DFT results

Crystal & Space group & System & Method & Remark & CBM depth below vacuum [eV] \\
\hline
ZrSnSSe3 & Pm & sheet, 1 layer & rev-vdW-DF2 & doubtful & 5.47 \\
PtSn2S6 & No. 12 & ultrathin sheet, number of layers: 1 & r2SCAN+D3(BJ) & - & 4.87 \\
Al2Mg2Se3Te2 & No. 164 & ultrathin sheet, 2L & PBEsol+D3(BJ) & - & 3.34 \\
ordered Ga0.4Al0.6As & No. 8 & (010) face, 6.0 Å thick layer & r2SCAN meta-GGA & - & 4.88 \\